First-principles data

When interstitial hydrogen in tetragonal ordered InAs0.5P0.5 (P-4m2, No. 115) (in the growth limit that most favours this defect) is calculated with r2SCAN+rVV10 with HSE06 band edges, the formation energy with Fermi level in mid gap is 1.36 eV.
When an oxygen-site vacancy in tetragonal Ba3In2O6 (I4/mmm, No. 139) (8g site at (0, 0.5, 0.08), under growth conditions most favorable to the defect) is calculated with r2SCAN with HSE06 band edges, the formation energy with Fermi level at valence band top (charge +2) is -3.08 eV.
We ran r2SCAN+U on the (001) face of orthorhombic Ba4Mn3O10 (Cmce, No. 64) (half a layer of O termination above BaMnO2, Ba, 2 O, Mn, 2 O, Ba, BaMnO2, 2 O and Mn) and found that its moment within spheres of topmost atoms (Mn) is 2.36 μB.
We ran r2SCAN with HSE06 band edges on a nitrogen dopant on a selenium site in triclinic Cu2S3SeSnZn (P1, No. 1) (remark: further charges may be stable) and found that its unpaired electrons (charge 0) is 1 and its unpaired electrons (charge -1) is 0.00.
We ran DD-RSH-CAM on an oxygen-site vacancy in kermesite (OS2Sb2) (P-1, No. 2) (Wyckoff 2i, at 0.07 0.91 0.07 in direct coordinates) (remark: further charges may be stable) and found that its transition level above valence band (+2/0) is 1.95 eV and its transition level below conduction band (+2/0) is 0.22 eV.
We ran r2SCAN with HSE06 band edges on interstitial hydrogen in cubic antiperovskite Ca3GeO and found that its transition level above valence band (+1/-1) is 0.35 eV and its transition level below conduction band (+1/-1) is 0.14 eV.
We ran HSE06 on an aluminum dopant on a tin site in stannite Cu2HgS4Sn and found that its transition level above valence band (0/-1) is 0.03 eV and its transition level below conduction band (0/-1) is 0.66 eV.
We ran r2SCAN+rVV10 with HSE06 band edges on an oxygen dopant on an antimony site in tetragonal ordered Ga0.5Al0.5Sb (I-42d, No. 122) (remark: further charges may be stable) and found that its zero phonon line (electron capture at charge +1) is 0.83 eV, its relaxation energy (electron capture at charge +1) is 0.37 eV, its mean phonon energy (electron capture at charge +1) is 14 meV, its lower bound on the Huang Rhys factor (electron capture at charge +1) is 26.6, its classical barrier to nonradiative capture (electron capture at charge +1) is 0.14 eV and its emission peak if radiative (electron capture at charge +1) is 0.46 eV.